DFT results

| formula | functional | remark | result |
|---|---|---|---|
| film of I4/mmm In(101) on P6<sub>3</sub>/mmc Ru<sub>2</sub>B<sub>3</sub>(10-10) | r²SCAN+rVV10 | - | separation work 2.31 J/m²; shortest nearest-neighbor distance across the interface 2.44 angstrom; ΔΦ (In relative to Ru<sub>2</sub>B<sub>3</sub>) -1.11 eV |
| P4/nmm BiOBr(001)/Fm-3m LiF(100) junction | r²SCAN+rVV10 with HSE06 band edges | - | hole barrier from BiOBr into LiF 1.76 eV; electron barrier from LiF into BiOBr -7.29 eV |
| film of Fm-3m ZrO<sub>2</sub>(110) on Imma Zn<sub>2</sub>SnO<sub>4</sub>(100) [spinel (110)], coincidence cell 2 | r²SCAN+rVV10 | - | separation work 2.18 J/m²; shortest nearest-neighbor distance across the interface 1.93 angstrom; interface dipole potential step ΔV -2.08 eV |
| film of P6<sub>3</sub>/mmc K<sub>3</sub>Sb(0001) on 4H SiC(10-10), coincidence cell 3 | r²SCAN+rVV10 | - | separation work 1.17 J/m²; shortest nearest-neighbor distance across the interface 2.77 angstrom; interface dipole potential step ΔV -3.98 eV |
| F-43m CdS(110) on Ia-3 Lu2O3(110) | r²SCAN+rVV10 with HSE06 band edges | - | hole barrier from CdS into Lu<sub>2</sub>O<sub>3</sub> 0.955 eV; electron barrier from Lu<sub>2</sub>O<sub>3</sub> into CdS -2.65 eV |
| Pmn2<sub>1</sub> Ag<sub>3</sub>PS<sub>4</sub>(010)/I4<sub>1</sub>/amd CaCrO<sub>4</sub>(100) junction | r²SCAN+rVV10 with HSE06 band edges | - | hole barrier from Ag<sub>3</sub>PS<sub>4</sub> into CaCrO<sub>4</sub> 2.49 eV; electron barrier from CaCrO<sub>4</sub> into Ag<sub>3</sub>PS<sub>4</sub> 1.23 eV |
| film of P6/mmm ZrB<sub>2</sub>(0001) on I4<sub>1</sub>/amd BaCu<sub>2</sub>O<sub>2</sub>(112) | r²SCAN+rVV10 | - | shortest nearest-neighbor distance across the interface 2.07 angstrom; interface dipole potential step ΔV 1.08 eV |
| film of I4<sub>1</sub>/amd Sn(110) on P2<sub>1</sub>/m Nb<sub>2</sub>Se<sub>3</sub>(10-1) | r²SCAN+rVV10 | - | separation work 0.645 J/m²; shortest nearest-neighbor distance across the interface 2.84 angstrom; ΔΦ (Sn relative to Nb<sub>2</sub>Se<sub>3</sub>) -0.342 eV |
| film of F-43m Li<sub>2</sub>AgSb(110) on Pm-3m BaSnO<sub>3</sub>(110), coincidence cell 2 | r²SCAN+rVV10 | - | separation work 1.58 J/m²; shortest nearest-neighbor distance across the interface 1.75 angstrom; interface dipole potential step ΔV -0.405 eV |
| film of I4/mmm ZrAl<sub>3</sub>(101) on R3m GeTe(11-20) | r²SCAN+rVV10 | this method failed a lab check: work of separation | separation work 1.68 J/m² |
| interface between Sn<sub>3</sub>Ru and a-ZrO<sub>2</sub> | r²SCAN with HSE06 band edges | a learned potential made the glass; doubtful | hole Schottky barrier 3.64 eV |
| film of F-43m LiAlSi(100) on Fd-3m Si(100) | r²SCAN+rVV10 | - | separation work 2.29 J/m²; shortest nearest-neighbor distance across the interface 2.35 angstrom; interface dipole potential step ΔV 0.0544 eV |